formula; case; functional; remark; contribution of the gas-phase electronic energy to Δ‡G at T = 25 °C [kJ/mol]; continuum solvation contribution to ΔG‡ at 25 °C [kJ/mol]; vibrational zero-point term in the activation Gibbs energy at T = 25 °C [kJ/mol]; thermal enthalpy contribution to the Gibbs free energy of activation at 25 °C [kJ/mol]; −TΔS‡ at 25 °C [kJ/mol]
the aqueous cleavage of the Ge-H bond of GeH(SiH3)2-H (a cluster model of SiGe) by water; 3 further explicit waters, in pure water, direct path with no adduct; ωB97M-V/SMD//B3LYP-D4; "this method missed its lab check; ωB97M-V's barriers for Ge and SiGe are far above those from measured etch rates"; 191.1; -41.4; -7.1; -2.5; 48.0
the aqueous cleavage of the Si-Si bond of SiH(SiH3)2-SiH3 (a cluster model of silicon) by HF; 3 further explicit waters, etchant at 1 mol/L, direct path with no adduct; ωB97M-V/SMD//B3LYP-D4; this method missed its lab check; 124.2; -43.3; -7.8; 4.0; 42.1
the aqueous cleavage of the Si-O bond of Si(OH)2-O in the ring Si(OH)2O(SiH2O) (a cluster model of strained SiO2) by water (helped by H3PO4); 3 further explicit waters, etchant at 1 mol/L, associative path; ωB97M-V/SMD//B3LYP-D4; this method missed its lab check; -103.1; 64.9; 12.8; -3.3; 61.2
H3PO4-assisted hydrolysis of the Si–Si bond in the silicon cluster model Si(SiH3)F2-SiH3 in aqueous solution; explicit solvation by 3 further H2O, 1 mol dm⁻³ etchant, by an associative mechanism; ωB97M-V/SMD//B3LYP-D4; this method missed its lab check; 35.3; 1.2; -6.0; -0.5; 55.2
the aqueous cleavage of the B-O bond of [B(OH)2F-OSiH3]⁻ (a cluster model of borosilicate glass) by acid hydrolysis with H3O⁺; 3 further explicit waters, etchant at 1 mol/L, dissociative path; ωB97M-V/SMD//B3LYP-D4; this method missed its lab check; 36.0; -1.0; -3.6; 0.0; 1.1
the aqueous cleavage of the In-P bond of In(OH)2(H2O)-PH2 (a cluster model of InP) by acid hydrolysis with H3O⁺; 3 further explicit waters, etchant at 1 mol/L, hydrolysis; ωB97M-V/SMD//B3LYP-D4; "this method missed its lab check; the metal has fewer neighbors than in many solids, so may react far more easily than its film; the metal may hold too few waters; ωB97M-V's barriers on metals are below measured ones"; 175.4; -55.0; -18.2; -1.2; 0.8
aqueous SiH2(GeH3)-GeH3 + HF + H3O⁺ reaction (Si–Ge cleavage, SiGe cluster model); direct mechanism with no adduct intermediate, 3 additional explicit waters, preformed etchant complex at 1 mol/L; ωB97M-V/SMD//B3LYP-D4; "this method missed its lab check; ωB97M-V's barriers for Ge and SiGe are far above those from measured etch rates"; 172.1; -112.2; 11.5; 0.4; 53.3
cleavage of the Si–O bond by aqueous F⁻ in the Si(OSiH3)(OH)2-OSiH3 cluster model of SiO2; explicit solvation by 3 further H2O, 1 mol dm⁻³ etchant, by an associative mechanism; ωB97M-V/SMD//B3LYP-D4; this method missed its lab check; -106.9; 91.3; 16.2; -8.2; 73.9
Sn–N bond cleavage in Sn(OH)3-NHSn(OH)3 (a cluster model of an oxidized tin nitride surface) by H3PO4 in aqueous solution; explicit solvation by 3 further H2O, 1 mol dm⁻³ etchant, mechanism in which the metal first coordinates the new ligand; ωB97M-V/SMD//B3LYP-D4; "this method missed its lab check; rough, as its top isn't a saddle; the metal has fewer neighbors than in many solids, so may react far more easily than its film; the metal may hold too few waters; ωB97M-V's barriers on metals are below measured ones; forms with a further bridge, which can be much lower, were left out"; 49.9; 22.3; -9.2; 0.4; -2.2
aqueous oxidation of the Si-Si bond of SiF-Si at a corner of a ten-atom cage cut from silicon and capped with H, as on a (111) face (a cluster model of silicon) by peracetic acid; 3 additional explicit water molecules, 1 M etchant, stepwise oxidation; ωB97M-V/SMD//B3LYP-D4; this method missed its lab check; 103.7; -74.0; -0.3; 1.6; 54.4
aqueous cleavage of the Si-N bond of Si(OH)3-N(SiH3)2 (a cluster model of silicon nitride) by HO2⁻ (keeping its O-O bond); explicit solvation by 3 further H2O, 1 mol dm⁻³ etchant, by an associative mechanism; ωB97M-V/SMD//B3LYP-D4; "this method missed its lab check; ωB97M-V's Si-N barriers are far below those from measured etch rates"; 80.9; -12.2; -2.3; -1.5; 4.2
HCl-mediated splitting of the Y–O bond in the Y(OH)2(H2O)-OSi(OH)3 cluster model of yttrium silicate in aqueous media; 1 M pre-complexed etchant, +3 explicit H2O, new metal-ligand bond forms first; ωB97M-V/SMD//B3LYP-D4; "this method missed its lab check; the metal has fewer neighbors than in many solids, so may react far more easily than its film; the metal may hold too few waters; ωB97M-V's barriers on metals are below measured ones; forms with a further bridge, which can be much lower, were left out"; -1.3; 36.4; -1.3; -4.6; 9.9
aqueous cleavage of the Si-H bond of Si(SiH3)(PH2)(OH)-H (a cluster model of silicon with phosphorus) by HF; explicit solvation by 3 further H2O, 1 mol dm⁻³ etchant, by an associative mechanism; ωB97M-V/SMD//B3LYP-D4; this method missed its lab check; 8.2; 12.4; -3.1; 0.4; 49.0
Si–N bond cleavage by aqueous OH⁻ in the silicon nitride cluster model Si(NH2)2F-NHSiH3; explicit solvation by 3 further H2O, 1 mol dm⁻³ etchant, by an associative mechanism; ωB97M-V/SMD//B3LYP-D4; "this method missed its lab check; ωB97M-V's Si-N barriers are far below those from measured etch rates"; -73.1; 57.9; 10.7; -3.1; 59.1
aqueous oxidation of the Si-Si bond of SiH(SiH3)2-SiH3 (a cluster model of silicon) by H2O2 with F⁻; 3 additional explicit water molecules, 1 M preassociated etchant, stepwise oxidation; ωB97M-V/SMD//B3LYP-D4; this method missed its lab check; -15.4; 73.1; -2.2; 0.9; 50.9
aqueous cleavage of the Ge-S bond of Ge(OH)3-SGeH3 (a cluster model of sulfur-passivated germanium) by HCl; with 3 extra water molecules treated explicitly, 1 mol L⁻¹ preassembled etchant, via an associative pathway; ωB97M-V/SMD//B3LYP-D4; this method missed its lab check; -79.9; 101.9; -0.2; 1.9; 50.8